First-principles data

Crystal, Space group, Theory, Remark, Result
La2CuSbS5, Ima2, r²SCAN, signs depend on the cell's orientation, piezoelectric stress constant (e15) 1.14 C m⁻²; piezoelectric stress constant (e24) 0.85 C m⁻²; piezoelectric stress constant (e31) 0.20 C m⁻²; piezoelectric stress constant (e32) 0.68 C m⁻²; piezoelectric stress constant (e33) 1.68 C m⁻²
CaHAsO4·2H2O, Cc, r2SCAN+rVV10 and r2SCAN, signs depend on the cell's orientation, piezoelectric stress constant (e11) 0.09 C m⁻²; piezoelectric stress constant (e12) -0.02 C m⁻²; piezoelectric stress constant (e13) 0.03 C m⁻²; piezoelectric stress constant (e15) 0.06 C m⁻²; piezoelectric stress constant (e24) -0.01 C m⁻²; piezoelectric stress constant (e26) 0.00 C m⁻²
RbGeIO6, P312, r²SCAN, signs depend on the cell's orientation, piezoelectric stress constant (e14) -0.02 C m⁻²; piezoelectric stress constant (e22) -0.01 C m⁻²
AgCuCdSiS4, I-4, r²SCAN, signs depend on the cell's orientation, piezoelectric stress constant (e14) 0.32 C m⁻²; piezoelectric stress constant (e15) -0.05 C m⁻²; piezoelectric stress constant (e31) -0.01 C m⁻²; piezoelectric stress constant (e36) 0.24 C m⁻²
RbCO2N5, Cc, r²SCAN, signs depend on the cell's orientation, piezoelectric stress constant (e11) -0.02 C m⁻²; piezoelectric stress constant (e12) 0.00 C m⁻²; piezoelectric stress constant (e13) -0.01 C m⁻²; piezoelectric stress constant (e15) 0.02 C m⁻²; piezoelectric stress constant (e24) -0.04 C m⁻²; piezoelectric stress constant (e26) -0.07 C m⁻²
MgGaAlSe4, I-4, r2SCAN+rVV10 and r2SCAN, signs depend on the cell's orientation, piezoelectric stress constant (e14) 0.14 C m⁻²; piezoelectric stress constant (e15) -0.01 C m⁻²; piezoelectric stress constant (e31) -0.03 C m⁻²; piezoelectric stress constant (e36) 0.22 C m⁻²
Ag2InGaTe2Se2, C2, r2SCAN+rVV10 and r2SCAN, signs depend on the cell's orientation, piezoelectric stress constant (e14) 0.04 C m⁻²; piezoelectric stress constant (e16) -0.19 C m⁻²; piezoelectric stress constant (e21) -0.07 C m⁻²; piezoelectric stress constant (e22) 0.00 C m⁻²; piezoelectric stress constant (e23) 0.03 C m⁻²; piezoelectric stress constant (e25) 0.02 C m⁻²
Ag3PdF7, Cm, r²SCAN, signs depend on the cell's orientation, piezoelectric stress constant (e11) 0.08 C m⁻²; piezoelectric stress constant (e12) 0.16 C m⁻²; piezoelectric stress constant (e13) 0.30 C m⁻²; piezoelectric stress constant (e15) 0.04 C m⁻²; piezoelectric stress constant (e24) 0.65 C m⁻²; piezoelectric stress constant (e26) -0.18 C m⁻²